First-principles data

MoOF2 adsorbed on Mo(321) by RPBE//rev-vdW-DF2 (remark: the same calculation in rev-vdW-DF2 missed its lab check on binding energies; some starts fell apart, so it may be short-lived) → ΔG_ads (harmonic approximation, 200 °C, 10 Pa) -2.46 eV, ΔG_ads (harmonic approximation, 300 °C, 10 Pa) -2.16 eV, ΔG_ads (harmonic approximation, 400 °C, 10 Pa) -1.86 eV